First-principles data

Sc4Ru2PdGa (space group R-3m), (11-20)-oriented surface, 11.4 Å thick | HSE06 hybrid DFT | computed energy gap 0.00 eV